Simulation summary

* single NbOCl2 sheet adopting the NbOI2 crystal structure, in a form with no polar shift, on the polar form's lattice: r²SCAN+rVV10 (remark: not checked against measurements) E − E_polar 36.99 meV per 8-atom cell
* ML NbOI2 (NbOI2 structure), nonpolar phase at the polar phase's lattice constants, under +2% biaxial strain: HSE06 on r²SCAN+rVV10 geometries (remark: not checked against measurements) E − E_polar 224.64 meV per 8-atom cell